First-principles data

Calculations on K2Mo5ReS6 (Pm) with r²SCAN+rVV10 yield a total magnetic moment per atom of 0.00 μB/atom. With r2SCAN, we obtain for ThPdAl (P-62m) a calculated electronic band gap of 0.00 eV. With DD-r²SCANH with spin-orbit coupling, we obtain for K3Ag3As2 (R-3m) an excess of the smallest direct bandgap over the fundamental bandgap at the DD-r2SCANH level of 0.00 eV. Calculations on Ti2WC2N (P63/mmc) with r2SCAN yield a total magnetic moment per atom of 0.00 μB/atom. With DD-RSH-CAM with spin-orbit coupling, we obtain for MgIn2Te4 (I-4) a calculated electronic band gap of 2.03 eV. Calculations on ScRh3B2 (P-62m) with r2SCAN yield a highest Γ-point phonon frequency without LO–TO splitting of 635 cm^-1, a lowest optical phonon frequency of 38 cm^-1 and a Sc vibrational wavenumber (in phase with its own images) of 117 cm^-1. With r2SCAN, we obtain for Hf3TaC4 (R-3m) a total magnetic moment per atom of 0.00 μB/atom. With r²SCAN+rVV10, we obtain for ordered GeTe0.5Se0.5 (R3m) a calculated electronic band gap of 0.24 eV. With DD-r²SCANH with spin-orbit coupling, we obtain for HgZn(AsO4)(OH) (Pnma) an excess of the smallest direct bandgap over the fundamental bandgap at the DD-r2SCANH level of 0.11 eV. Calculations on CaH2 (P6_3/mmc) with HSE06+D3 yield a calculated electronic band gap of 0.00 eV. Calculations on TiSnO3 (P-31m) with r2SCAN yield a calculated Kane energy at the minimum direct band gap of 0.18 eV. Calculations on Os3Ge7 (Im-3m) with PBEsol, at 300 K with vibrations yield a vibrationally corrected PBEsol equilibrium volume at 300 K of 16.56 Å3/atom. Calculations on AuI2Cl (C2/m) with r²SCAN+rVV10 yield a calculated electronic band gap of 0.00 eV. Calculations on SrSn3 (I4mm) with r2SCAN yield a crystallographic density D_x of 5.98 g/cm3, an energy relative to competing phases of 104 meV/atom, a cohesive energy (E_coh) of 3.24 eV atom⁻¹ and an electronic density of states at the Fermi level N(E_F) of 0.33 per eV per atom. Calculations on Li3TiS3Br (Amm2) with r²SCAN+rVV10 yield a total magnetic moment per atom of 0.00 μB/atom. Calculations on HfRe2 (P6_3/mmc) with r2SCAN yield a −ε′/ε″ (450 nm) of 0.01, a reflectivity at 450 nm of 54 % and a reflectance contrast between polarisations at 450 nm of 6 points.